Simulation summary

Crystal; System; Theory; Remark; Result
the reaction CH3CCH* + O* → CH3CC* + OH* on Mo(321); -; rev-vdW-DF2; -; "C-H distance in the transition state (breaking bond) 1.49 Å; H-O distance in the transition state (forming bond) 1.28 Å; magnitude of the transition state's imaginary frequency (rigid slab) 1680 cm-1; net Bader charge on the adsorbate in the transition state -2.09 e; zero-point correction to the forward barrier -0.14 eV"
reaction Ru(cymene)(tmm)* → Ru(cyclo[C(C(CH3)2)CHCHC(CH3)CHCH])(tmm)* + H* on Ru(0001) precovered with 5.0 H per nm²; 1.59 nm² cell, cymene: p-cymene, tmm: trimethylenemethane; rev-vdW-DF2; the search may have missed a lower arrangement of the layer; "C-H distance in the transition state (breaking bond) 1.44 Å; magnitude of the transition state's imaginary frequency (rigid slab) 762 cm-1; net Bader charge on the adsorbate in the transition state -0.17 e; zero-point correction to the forward barrier -0.14 eV"
the reaction CH2C* → CHC* + H* on Si/Ti-terminated C54-TiSi2(131) (axes a < b < c); -; rev-vdW-DF2; -; "C-H distance in the transition state (breaking bond) 1.72 Å; magnitude of the transition state's imaginary frequency (rigid slab) 665 cm-1; net Bader charge on the adsorbate in the transition state -1.75 e; zero-point correction to the forward barrier -0.18 eV"
loss of one H atom from adsorbed C2H5 to the W(110) surface, leaving CH3CH* and H*; -; rev-vdW-DF2; -; "C-H distance in the transition state (breaking bond) 1.64 Å; magnitude of the transition state's imaginary frequency (rigid slab) 894 cm-1; net Bader charge on the adsorbate in the transition state -0.79 e; zero-point correction to the forward barrier -0.15 eV"
reaction CHC* → C2* + H* on Si-terminated ZrSi2(021) (axes c < a < b); -; rev-vdW-DF2; -; "C-H distance in the transition state (breaking bond) 1.63 Å; magnitude of the transition state's imaginary frequency (rigid slab) 1131 cm-1; net Bader charge on the adsorbate in the transition state -2.38 e; zero-point correction to the forward barrier -0.15 eV"
reaction Ru(dmbd)(CO)3* → Ru(CH3C(CH2)C(CH2)CH2)(CO)3* + H* on Ru/Si-terminated CsCl-type RuSi(110); dmbd: 2,3-dimethylbutadiene; rev-vdW-DF2; -; "C-H distance in the transition state (breaking bond) 1.68 Å; magnitude of the transition state's imaginary frequency (rigid slab) 732 cm-1; net Bader charge on the adsorbate in the transition state -0.14 e; zero-point correction to the forward barrier -0.11 eV"
elementary step CH3C(C)CH3* → CH3C(C)CH2* + H* on the Al-terminated (110) surface of γ-TiAl; -; rev-vdW-DF2; -; "C-H distance in the transition state (breaking bond) 1.75 Å; magnitude of the transition state's imaginary frequency (rigid slab) 815 cm-1; net Bader charge on the adsorbate in the transition state -2.27 e; zero-point correction to the forward barrier -0.16 eV"
the reaction CH3CHCHCH* → CH3CCHCH* + H* on Si-terminated PtSi(011) (axes b < a < c); -; rev-vdW-DF2; the barrier may be too low, as DFT didn't follow the whole path; "C-H distance in the transition state (breaking bond) 1.82 Å; magnitude of the transition state's imaginary frequency (rigid slab) 599 cm-1; net Bader charge on the adsorbate in the transition state -1.23 e; zero-point correction to the forward barrier -0.15 eV"
reaction Rh(cod)(Cp)* + O* → Rh(cyclo[CCHCHCHCH])(cod)* + OH* on Rh(111) precovered with 7.6 O per nm²; 1.57 nm² cell, cod: 1,5-cyclooctadiene; rev-vdW-DF2; "the layer rearranges into a higher form than its reference, and a lower one may exist; the search may have missed a lower arrangement of the layer"; "C-H distance in the transition state (breaking bond) 1.38 Å; H-O distance in the transition state (forming bond) 1.33 Å; magnitude of the transition state's imaginary frequency (rigid slab) 1330 cm-1; net Bader charge on the adsorbate in the transition state -0.11 e; zero-point correction to the forward barrier -0.14 eV"
transfer of one H atom from adsorbed cyclo[CH2CH2CH2CH2CH] to the surface, giving cyclo[CH2CH2CH2CHCH]*, on the silicon-terminated (10-12) facet of TaSi2; -; rev-vdW-DF2; -; "C-H distance in the transition state (breaking bond) 1.71 Å; magnitude of the transition state's imaginary frequency (rigid slab) 838 cm-1; net Bader charge on the adsorbate in the transition state -1.07 e; zero-point correction to the forward barrier -0.16 eV"
CH3NHCH2(ads) → CH3NHCH(ads) + H(ads) on Ni-terminated δ-Ni2Si(100) (axes b < a < c); -; rev-vdW-DF2; -; "C-H distance in the transition state (breaking bond) 1.74 Å; magnitude of the transition state's imaginary frequency (rigid slab) 588 cm-1; net Bader charge on the adsorbate in the transition state -0.10 e; zero-point correction to the forward barrier -0.15 eV"
reaction Ru(acac)2(CO)2* → Ru(CH3C(O)CC(CH3)O)(acac)(CO)2* + H* on Al-terminated RuAl(100); acac: acetylacetonate; rev-vdW-DF2; -; "C-H distance in the transition state (breaking bond) 1.55 Å; magnitude of the transition state's imaginary frequency (rigid slab) 1124 cm-1; net Bader charge on the adsorbate in the transition state -3.87 e; zero-point correction to the forward barrier -0.20 eV"
the reaction CH3CH2CH2* → CH3CH2CH* + H* on Si-terminated tetragonal MoSi2(112); -; rev-vdW-DF2; the barrier may be too low, as DFT didn't follow the whole path; "C-H distance in the transition state (breaking bond) 1.73 Å; magnitude of the transition state's imaginary frequency (rigid slab) 741 cm-1; net Bader charge on the adsorbate in the transition state -1.07 e; zero-point correction to the forward barrier -0.16 eV"
reaction Ir(MeCp)(chd)* → Ir(cyclo[C(CH2)CHCHCHCH])(chd)* + H* on Ir(111); chd: 1,3-cyclohexadiene; rev-vdW-DF2; -; "C-H distance in the transition state (breaking bond) 1.44 Å; magnitude of the transition state's imaginary frequency (rigid slab) 787 cm-1; net Bader charge on the adsorbate in the transition state 0.31 e; zero-point correction to the forward barrier -0.09 eV"
bond scission in adsorbed CH3CH2CH2CH yielding CH3CH2CH2C* + H* on the Ni/Si termination of NiSi(010) (Miller indices for b < a < c); -; rev-vdW-DF2; -; "C-H distance in the transition state (breaking bond) 1.73 Å; magnitude of the transition state's imaginary frequency (rigid slab) 919 cm-1; net Bader charge on the adsorbate in the transition state -1.40 e; zero-point correction to the forward barrier -0.13 eV"
the reaction OCHNCHO* + O* → OCHNCO* + OH* on Cu(111); -; rev-vdW-DF2; -; "C-H distance in the transition state (breaking bond) 1.46 Å; H-O distance in the transition state (forming bond) 1.19 Å; magnitude of the transition state's imaginary frequency (rigid slab) 1354 cm-1; net Bader charge on the adsorbate in the transition state -1.57 e; zero-point correction to the forward barrier -0.19 eV"
scission of CH3CHCH* into CH3CCH* and H* on Si-terminated MnP-type RhSi(011) (cell axes ordered b < a < c); -; rev-vdW-DF2; -; "C-H distance in the transition state (breaking bond) 1.54 Å; magnitude of the transition state's imaginary frequency (rigid slab) 1044 cm-1; net Bader charge on the adsorbate in the transition state -1.30 e; zero-point correction to the forward barrier -0.19 eV"
elementary step CH3C(O)NCH* + O* → CH3C(O)NC* + OH* on Co(0001); -; rev-vdW-DF2; a lower path, on which other bonds change too, may exist; "C-H distance in the transition state (breaking bond) 1.44 Å; H-O distance in the transition state (forming bond) 1.27 Å; magnitude of the transition state's imaginary frequency (rigid slab) 1644 cm-1; net Bader charge on the adsorbate in the transition state -1.55 e; zero-point correction to the forward barrier -0.16 eV"
reaction Ir(acac)2* → Ir(CH3C(O)CHC(CH2)O)(acac)* + H* on Al/Ir-terminated IrAl(110); acac: acetylacetonate; rev-vdW-DF2; -; "C-H distance in the transition state (breaking bond) 1.49 Å; magnitude of the transition state's imaginary frequency (rigid slab) 813 cm-1; net Bader charge on the adsorbate in the transition state -1.95 e; zero-point correction to the forward barrier -0.16 eV"
the reaction Me-amd* → CH3NC(CH3)NCH2* + H* on Co/Si-terminated CoSi(100); Me-amd: N,N'-dimethylacetamidinate; rev-vdW-DF2; -; "C-H distance in the transition state (breaking bond) 1.70 Å; magnitude of the transition state's imaginary frequency (rigid slab) 603 cm-1; net Bader charge on the adsorbate in the transition state -0.85 e; zero-point correction to the forward barrier -0.15 eV"
reaction Mo(Cp)* → Mo(cyclo[CCHCHCHCH])* + H* on Si-terminated Mo3Si(110); -; rev-vdW-DF2; -; "C-H distance in the transition state (breaking bond) 1.66 Å; magnitude of the transition state's imaginary frequency (rigid slab) 597 cm-1; net Bader charge on the adsorbate in the transition state -0.27 e; zero-point correction to the forward barrier -0.16 eV"
surface reaction C2H4* → CH2CH* + H* on the Si-terminated IrSi(011) surface (axes b < a < c); -; rev-vdW-DF2; -; "C-H distance in the transition state (breaking bond) 1.67 Å; magnitude of the transition state's imaginary frequency (rigid slab) 720 cm-1; net Bader charge on the adsorbate in the transition state -0.76 e; zero-point correction to the forward barrier -0.14 eV"
*CH3CH(CH3)N → *CH3C(CH3)N + *H on CoSi2(111) (Si-terminated); -; rev-vdW-DF2; -; "C-H distance in the transition state (breaking bond) 1.53 Å; magnitude of the transition state's imaginary frequency (rigid slab) 903 cm-1; net Bader charge on the adsorbate in the transition state -1.17 e; zero-point correction to the forward barrier -0.16 eV"
dissociation of adsorbed EtCpH into adsorbed EtCp and H on Ni(111); EtCpH: 1-ethylcyclopentadiene; rev-vdW-DF2; -; "C-H distance in the transition state (breaking bond) 1.42 Å; magnitude of the transition state's imaginary frequency (rigid slab) 834 cm-1; net Bader charge on the adsorbate in the transition state -0.34 e; zero-point correction to the forward barrier -0.13 eV"
CHNH* dissociation to CNH* + H* on the Ti5Si3(0001) surface exposing both Si and Ti; -; rev-vdW-DF2; "the program warned about an electronic state; the barrier may be too low, as DFT didn't follow the whole path"; "C-H distance in the transition state (breaking bond) 1.47 Å; magnitude of the transition state's imaginary frequency (rigid slab) 729 cm-1; net Bader charge on the adsorbate in the transition state -1.45 e; zero-point correction to the forward barrier -0.17 eV"